Within HSE06, the (11-1) surface of LuYO3 (C2) (ending in LuO3 over Lu2YO3, from the bulk band edges) is found to have a CBM depth below vacuum of 0.5 eV.
Within HSE06, YZnAsO(101) surface (#129) (terminated by Y over ZnO, from the bulk band edges) is found to have a CBM depth below vacuum of 1.5 eV.
AuInCr4S8(311) surface (#216) (terminated by half a layer of S over Cr, 2 S, S, S and Au, from the bulk band edges) was studied in HSE06, where its CBM depth below vacuum equals 5.4 eV.
Within HSE06, the (100) surface of HfZrO4 (Cmmm) (ending in O over HfZrO2, from the bulk band edges) is found to have a CBM depth below vacuum of 3.2 eV.
The (010) surface of BaGdAuSe3 (Cmcm) (ending in half a plane of Ba over 2 Se, from the bulk band edges) was studied in HSE06, where its CBM depth below vacuum equals 0.9 eV.
Within HSE06, BaGa2O3S(100) surface (#44) (terminated by Ga2S over 2 O, from the bulk band edges) is found to have a CBM depth below vacuum of 2.9 eV.
Within HSE06, the (001) surface of Cu3In2GaSe6 (C2) (ending in CuSe over Ga, from the bulk band edges) is found to have a CBM depth below vacuum of 4.7 eV.
Within r²SCAN+rVV10, SrBi2O4(0001) surface (#166) (terminated by BiO over O, from the bulk band edges) is found to have a CBM depth below vacuum of 2.1 eV.